Calculated properties

Compound  Space group  Functional  Remark  Highest Γ-point phonon frequency [1/cm]
K2CuCl3  Pnma  r2SCAN+rVV10  without LO-TO splitting  242
Zr2NiRuBi2  I-42d  DFT-r2SCAN  without LO-TO splitting  211
Zr11VO24  Pmm2  r2SCAN+U  without LO-TO splitting  759
NaBa3SbO6  R-3c  DFT-r2SCAN  without LO-TO splitting  608
BaZnAsF  P4/nmm  DFT-r2SCAN  without LO-TO splitting  277
MgFeGe2O6  C2/c  r2SCAN+U  without LO-TO splitting  840
KReF8  P4/nmm  DFT-r2SCAN  without LO-TO splitting  688
K2Sn2O3  I2_13  DFT-r2SCAN  without LO-TO splitting  657
NiGaCr4S8  F-43m  DFT-r2SCAN  without LO-TO splitting  400
AlVSbO6  P4_2nm  r2SCAN+U  without LO-TO splitting  814
Y3In3ZrTe8  R-3m  r2SCAN+rVV10  without LO-TO splitting  193
NaClO4·H2O  C2/c  DFT-r2SCAN  without LO-TO splitting  3756